DFT results

| compound | symmetry | theory | remark | heat of formation [eV per atom] | experimental value |
|---|---|---|---|---|---|
| HfScCu | #129 | MACE-MPA-0 (machine-learned potential) | - | -0.16 | - |
| Ta3NbN4 | #187 | r2SCAN | - | -1.34 | - |
| MgHg3SeTe3 | #38 | PET-OMat-S (machine-learned potential) | - | -0.34 | - |
| Cs2Pd3Se4 | Fmmm | MACE-MPA-0 (machine-learned potential) | - | -0.76 | - |
| MoPd2 | #71 | PET-OMAD-S (machine-learned potential) | - | -0.14 | - |
| KAuCl2 | #194 | MS0 | - | -1.15 | - |
| Zr2Sn | I4/mcm | TM | - | -0.59 | - |
| zinc-blende GaP | F-43m | r2SCAN | - | -0.53 | formation enthalpy = -24.4 kcal/mol, or -0.529 eV/atom (sphalerite, 298 K, dissociation pressure) |
| AgAsCO | #11 | LDA | - | 0.02 | - |
| VMnIrPt | #47 | r2SCAN | doubtful | -0.58 | - |
| Hf8Ir2AgAu | #139 | PET-MAD-S 1.6 (machine-learned potential) | - | -0.48 | - |
| YAuC2 | #38 | r2SCAN | - | 0.15 | - |
| MgTiAuAg | #216 | HSE06 | doubtful: it includes the strain energy of another functional's geometry | -0.24 | - |
| Ta6IrPd | #139 | rVV10 | - | -0.23 | - |
| BaCd2S3 | Immm | LDA | - | -1.08 | - |
| AgInSe2 | #166 | PBEsol+D3(BJ) | - | -0.32 | AgInSe2 (I-42d): formation enthalpy = -241.8 kJ/mol |